compound; case; method; remark; result
(0001)-oriented β-Si3N4 covered by NH2 and NH species at respective areal densities of 6.0 and 6.0 per nm²; "etch step (*N)HfF3 + HF(g) + H2O(g) → *NH + HfF4(g) + H2O(g) (HF breaking the last Hf-N back bond, with H2O as the proton's relay; once the site has reacted with 2 HF; Hf in place of the reacting Si atom; the site also has a dative bond to *NH2), 1.50 nm² cell"; r2SCAN+rVV10; not checked against measurements; "ΔE_ads of the co-adsorbed reactant pair (negative if favorable) -1.58 eV; energy of the separated products relative to the separated reactants 0.54 eV; ΔE (separated reactants → adsorbed products) -2.25 eV; energy to remove the two co-adsorbed product molecules to the gas phase 2.78 eV"
Si0.5Ge0.5(100) surface with OH on the Si atom and H on the Ge atom of every dimer, on alternating sides of the dimer row; etch step (*GeH)(*Si)2Si(OH) + HF(g) + H2O(g) → (*Si)2SiF(OH) + *GeH2 + H2O(g) (HF breaking the Si-Ge dimer bond, with H2O as the proton's relay), at the Si that starts bonded to O at 1.66, Si at 2.35, Si at 2.36 and Ge at 2.47 Å, whose 2.47 Å bond breaks, 1.22 nm² cell; rev-vdW-DF2//r2SCAN+rVV10; "not checked against measurements; one random arrangement of the alloy"; "ΔE_ads of the co-adsorbed reactant pair (negative if favorable) -1.21 eV; energy of the separated products relative to the separated reactants -1.39 eV; ΔE (separated reactants → adsorbed products) -1.67 eV; desorption energy E_des of the volatile product 0.28 eV"